Calculated properties

| Crystal | Space group | System | Method | Calculated E<sub>gap</sub> [eV] |
|---|---|---|---|---|
| (10-10)-oriented MgSc<sub>2</sub>B<sub>6</sub> surface | P6/mmm | 4.7 Å thick film | hybrid DFT (HSE06) | 0.00 |